Compound & Symmetry & Case & Theory & Remark & Magnetization M [μB/atom] \\
\hline
La5YMo2O12 & P1 & - & WC & not the ground state & 0.3 \\
FeGa2S4 & P-42m & on the lattice of FeGa2Se4 & SCAN+rVV10 & - & 0.6 \\